{"formula": "reduced-density amorphous InGaZnO4 (ρ = 5.24 g cm⁻³)", "case": "O atom (of a hydroxyl; neighbours Zn at 2.20 Å (which has 4 O), In at 2.21 Å (5 O), In at 2.26 Å (5 O); H at 0.975 Å; 0.97 Å from the defect) at interstitial H (charge +1; as a hydroxyl; nearest metals Zn at 2.6 Å, In at 2.6 Å, In at 2.7 Å, Zn at 2.9 Å and Zn at 3.1 Å)", "xc": "LAK with a full core hole on r2SCAN geometries", "remark": "such values missed their lab check; a learned potential made the glass", "chemical shift of the O K absorption edge onset vs. the same atom with the defect absent [eV]": 2.23, "defect-induced shift of the same atom's O K-edge absorption centroid [eV]": 0.76}